PBEsol at r2SCAN's lattice gives a Ge–H defect pair (Ge_Y–H_i) in cubic yttrium oxide (Ia-3, No. 206) (charge +2, C1 symmetry, local vibrational mode: the highest of 3 found about its light atoms, mainly a stretch of O-H) (remark: rough, as the stretch pulls hard on its neighbours) a harmonic wavenumber of 3033 cm-1.
DFT (r2SCAN) gives H in an interstitial position (H_i) in θ-alumina (charge -1, Cs symmetry, local vibrational mode: the highest of 3, an asymmetric Al-H-Al stretch) a harmonic wavenumber of 2064 cm-1 and a harmonic wavenumber (D in place of the defect's H) of 1477 cm-1.
r2SCAN+rVV10 predicts that the band of the N-C stretch of CH3 bonded to N (one mode per cell) at the reacting site after the step NMe2* → NMe* + CH3* (earlier: NMe2 is adsorbed alone) on Mo(110) (clean) (computational cell 1.1 nm² in area) (remark: such values missed their lab check in r2SCAN+rVV10; the product may have lower forms) has a harmonic wavenumber of 1072 cm-1.
DFT (PBEsol) gives the band of the O-H stretch of weakly hydrogen-bonded OH bonded to Si (one mode per cell) at the reacting site before the step O-HfCl3* + NH3 → O-HfCl2(NH2)* + HCl (earlier: HfCl4 binds at O-H and loses Cl as HCl) on α-cristobalite SiO2(101) with a single-silanol density of 4.9 nm⁻² (computational cell 1.6 nm² in area) (remark: such values missed their lab check in r2SCAN+rVV10) a harmonic wavenumber of 3611 cm-1.